{"formula": "gas-phase ligand exchange TaH3Cp2 + Al(CH3)3 → TaH2(CH3)Cp2 + AlH(CH3)2", "xc": "r²SCAN-D4//ωB97X-D3(BJ)", "remark": "not checked against measurements", "ΔH_rxn at 298 K [kJ mol⁻¹]": 70.8}
{"formula": "gas-phase oxidative addition RhCp(CO) + HBr → RhHCpBr(CO)", "xc": "r²SCAN-D4//ωB97X-D3(BJ)", "remark": "the same calculation in ωB97M-V missed its lab check on transition metals' reaction enthalpies", "ΔH_rxn at 298 K [kJ mol⁻¹]": -201.0}
{"formula": "gas-phase reaction B(CH3)(OCH3)2 + CH3OH → B(OCH3)3 + CH4", "xc": "CCSD(T)//ωB97X-D3(BJ)", "ΔH_rxn at 298 K [kJ mol⁻¹]": -124.8}
{"formula": "gas-phase ligand-exchange reaction AlH(CH3)Cl + SiH4 → AlH2Cl + SiH3CH3", "xc": "PBE0-D3(BJ)//ωB97X-D3(BJ)", "remark": "not checked against measurements", "ΔH_rxn at 298 K [kJ mol⁻¹]": 8.8}
{"formula": "gas-phase reaction SiHCl3 + CH3C(O)OH → SiHCl2OC(CH3)(O) + HCl", "xc": "r²SCAN-D4//ωB97X-D3(BJ)", "ΔH_rxn at 298 K [kJ mol⁻¹]": 0.5}
{"formula": "gas-phase ligand-exchange reaction ScBr3 + Ga(CH3)3 → Sc(CH3)Br2 + Ga(CH3)2Br", "xc": "CCSD(T)//ωB97X-D3(BJ)", "remark": "not checked against measurements", "ΔH_rxn at 298 K [kJ mol⁻¹]": 63.3}
{"formula": "gas-phase abstraction Si(CH3)3(N(CH3)2) + Cl → Si(CH2)(CH3)2(N(CH3)2) + HCl", "xc": "PW6B95-D3(BJ)//ωB97X-D3(BJ)", "ΔH_rxn at 298 K [kJ mol⁻¹]": -8.7}
{"formula": "the gas-phase ligand exchange AlH(CH3)Cl + BH3 → AlH2Cl + BH2CH3", "xc": "r²SCAN-D4//ωB97X-D3(BJ)", "remark": "not checked against measurements", "ΔH_rxn at 298 K [kJ mol⁻¹]": -7.5}